Simulation summary

A defect pair of a silicon dopant on an indium site and an oxygen interstitial in c-indium oxide (charge state +1, at the In site coordinated by 6 O at 2.13–2.23 Å) was studied in r²SCAN (remark: such values missed their lab check, which had only other elements), where its initial-state ΔEB(In 3d), defective minus perfect crystal, for a single atom 3.3 Å from the defect centre (lower signed value of 2 site types there) equals 0.25 eV, its initial-state chemical shift of the indium 3d binding energy, referenced to the perfect lattice, for the atom with the higher value of 2 distinct kinds lying 3.3 Å from the centre of the defect equals 0.47 eV, its initial-state In 3d core-level shift (CLS, binding-energy scale) from the perfect lattice for one atom in the shell 3.4 Å from the defect center, ranked 3rd of the shell's 3 site classes by decreasing value equals 0.35 eV, its ΔEB(In 3d) relative to the perfect crystal (initial state, mean of 2 atoms 3.4 Å from the defect centre, 2nd highest value among 3 kinds of site there) equals 0.52 eV, its initial-state ΔEB(In 3d), defective minus perfect crystal, for a single atom 3.4 Å from the defect centre (highest signed value of 3 site types there) equals 0.55 eV and its initial-state In 3d BE shift vs. pristine bulk (one atom, 3.8 Å from defect center) equals 0.62 eV.